Simulation summary

DD-RSH-CAM run on h-boron nitride, Fe-on-B substitution (FeB) finished: dNN(Fe–N) at q = -2 = 1.94 Å, Fe displacement from the ideal lattice site, charge state -2 = 1.13 Å
r2SCAN run on Al7InN8 (No. 8), Fe interstitial defect (Fe_i), an ordered alloy finished: dNN(Fe–N) at q = +3 = 1.94 Å, dNN(Fe–N) at q = +2 = 2.01 Å, dNN(Fe–N) at q = +1 = 2.06 Å, dNN(Fe–N) at q = 0 = 1.86 Å
DD-RSH-CAM run on GaAl7N8 (Cm), Fe on Ga's site, an ordered alloy finished: dNN(Fe–N) at q = +1 = 1.92 Å, Fe displacement from the ideal lattice site, charge state +1 = 0.05 Å, dNN(Fe–N) at q = 0 = 1.96 Å, Fe displacement from the ideal lattice site, charge state 0 = 0.01 Å, dNN(Fe–N) at q = -1 = 2.04 Å, Fe displacement from the ideal lattice site, charge state -1 = 0.02 Å